compound & symmetry & functional & result \\
\hline
Ba$_{4}$Pt$_{3}$Cu & Pmm2, No. 25 & r²SCAN & C$_{44}$ 18.5 GPa; C$_{55}$ 16.0 GPa; C$_{66}$ 20.5 GPa \\
Nb10Si3B3 & Fmm2 & r²SCAN & C$_{44}$ 165 GPa; C$_{55}$ 167 GPa; C$_{66}$ 164 GPa \\
Y$_{4}$SnTe$_{4}$ & C2/m, No. 12 & r²SCAN+rVV10 & C$_{46}$ -6.2 GPa \\
NbZn$_{16}$ & Cmcm, No. 63 & r²SCAN & C$_{11}$ 136 GPa; C$_{12}$ 92.1 GPa; C$_{13}$ 87.0 GPa; C$_{22}$ 124 GPa; C$_{23}$ 68.6 GPa; C$_{33}$ 171 GPa \\
Ni$_{3}$Ti(PO$_{4}$)$_{4}$ & Pm, No. 6 & r²SCAN+U & C$_{11}$ 139 GPa; C$_{12}$ 11.9 GPa; C$_{13}$ 40.8 GPa; C$_{22}$ 166 GPa; C$_{23}$ 11.8 GPa; C$_{33}$ 152 GPa \\
Y$_{2}$IrPtGa$_{4}$ & Amm2, No. 38 & r²SCAN & C$_{11}$ 140 GPa; C$_{12}$ 120 GPa; C$_{13}$ 56.8 GPa; C$_{22}$ 209 GPa; C$_{23}$ 90.6 GPa; C$_{33}$ 177 GPa \\
CaMg$_{2}$Se$_{3}$ & Immm, No. 71 & r²SCAN & C$_{44}$ 35.0 GPa; C$_{55}$ 38.6 GPa; C$_{66}$ 37.8 GPa \\
SrGa$_{2}$As$_{2}$ & P2/m, No. 10 & r²SCAN & C$_{46}$ 5.4 GPa \\
MnV$_{2}$Te$_{4}$ & C2/m, No. 12 & r²SCAN & C$_{44}$ 34.9 GPa; C$_{55}$ 27.6 GPa; C$_{66}$ 18.7 GPa; C$_{15}$ -11.9 GPa; C$_{25}$ 6.2 GPa; C$_{35}$ 0.3 GPa \\
SrCa2YTe4 & P2/m & r²SCAN+rVV10 & C$_{11}$ 81.6 GPa; C$_{12}$ 23.3 GPa; C$_{13}$ 32.4 GPa; C$_{22}$ 81.5 GPa; C$_{23}$ 33.9 GPa; C$_{33}$ 72.0 GPa \\
Cu$_{2}$C$_{4}$N$_{2}$H$_{3}$SCl & P$\bar{1}$, No. 2 & r²SCAN+rVV10 & C$_{45}$ -2.3 GPa; C$_{46}$ -0.4 GPa; C$_{56}$ -1.9 GPa \\
Ba$_{2}$La$_{2}$Sb$_{2}$O & I4/mmm, No. 139 & r²SCAN+rVV10 & C$_{11}$ 100 GPa; C$_{12}$ 35.9 GPa; C$_{13}$ 32.3 GPa; C$_{33}$ 61.4 GPa; C$_{44}$ 18.8 GPa; C$_{66}$ 36.1 GPa \\
La$_{2}$Ga$_{2}$Al$_{5}$ & P4/mmm, No. 123 & r²SCAN & C$_{11}$ 130 GPa; C$_{12}$ 45.5 GPa; C$_{13}$ 40.7 GPa; C$_{33}$ 132 GPa; C$_{44}$ 53.2 GPa; C$_{66}$ 61.4 GPa \\
Rb$_{2}$Nb$_{2}$P$_{2}$S$_{11}$ & P2$_{1}$/m, No. 11 & r²SCAN+rVV10 & C$_{46}$ -0.4 GPa \\
Ni$_{3}$OF$_{5}$ & Amm2, No. 38 & r²SCAN+U & C$_{44}$ 12.6 GPa; C$_{55}$ 49.5 GPa; C$_{66}$ 44.0 GPa \\
Ta2Nb9 & C2/m & r²SCAN & C$_{46}$ -16.5 GPa \\